Calculated properties

crystal  symmetry  method  avg. NN distance at the Cu site (10 neighbors) [Å]
Ti4Co2CuIn4  P2/m  r²SCAN  2.908